Within r2SCAN+rVV10//rev-vdW-DF2, SiH₂Cl₂ adsorbate on the Si-terminated (111) surface of CoSi₂ precovered with 3.4 C₂H₅C₅H₄ per nm² (1.49 nm² cell) (remark: the same calculation in rev-vdW-DF2 missed its lab check on clean surfaces; the layer has a lower arrangement that the search missed) is found to have an adsorption energy (negative if bound) of -0.41 eV.